First-principles data

HSE gives CaHfN2 (space group P4/nmm) a theoretical direct band gap of 2.85 eV.